First-principles data

| Crystal | Symmetry | System | Theory | Result |
|---|---|---|---|---|
| C23H12F3NO6S4 | P-1 | - | OFR2 | theoretical band gap Eg 1.02 eV |
| C4H16Cl6N2Pt | Immm | -2.4% uniaxial strain along [100], other dimensions held | HSE06+D3(BJ) | theoretical minimum direct band gap 3.518 eV |
| MnAu5 | #12 | - | DFT-r2SCAN | formation energy per atom -0.16 eV per atom |
| NbRh | #123 | - | DFT-PBEsol | formation energy per atom -0.43 eV per atom |